{"formula": "Ni3OF5", "sg": "Amm2", "xc": "r2SCAN+U shifted to the HSE06 gap", "refractive index along the a axis at 589 nm": 1.77, "refractive index along the b axis at 589 nm": 1.62, "n (E ∥ c, λ = 589 nm)": 1.85}